Simulation summary

Au4GaSn2Sb (P2/m) by r²SCAN → wavelength of the dip in R(λ) 650 nm, reflectance at the dip minimum 78 %
Ac2PtZn3 (Pmm2) by r²SCAN → wavelength of the dip in R(λ) 420 nm, reflectance at the dip minimum 36 %
Ti6BTe2 (P-62m) by r²SCAN → wavelength of the dip in R(λ) 440 nm, reflectance at the dip minimum 46 %
AgBiZnO4 (Imma) by r²SCAN → wavelength of the dip in R(λ) 450 nm, reflectance at the dip minimum 11 %
CrFe3 (Pm-3n) by r²SCAN → wavelength of the dip in R(λ) 450 nm, reflectance at the dip minimum 53 %
Y3RhGa5 (P-62m) by r²SCAN → wavelength of the dip in R(λ) 520 nm, reflectance at the dip minimum 49 %
Sr3Ag3In8 (Immm) by r²SCAN → wavelength of the dip in R(λ) 680 nm, reflectance at the dip minimum 61 %
VWMoRu (F-43m) by r²SCAN → wavelength of the dip in R(λ) 670 nm, reflectance at the dip minimum 59 %